First-principles data

rubidium lead telluride (Rb2PbTe2) [Ibam, No. 72], (001) in-plane biaxial strain of +0.75% by PET-OMat-S (machine-learned potential) => cell volume per atom 49 A^3/atom
orthorhombic molybdenum hemicarbide, (100) in-plane biaxial strain of +0.5% by DFT-HSE06 => cell volume per atom 12 A^3/atom
nickel iron titanium oxide (NiFe2TiO6) [R3, No. 146] by DFT-HSE06 => cell volume per atom 10 A^3/atom
niobium vanadium chromium nitride (NbV2CrN4) [Cmmm, No. 65] by DFT-r2SCAN => cell volume per atom 10 A^3/atom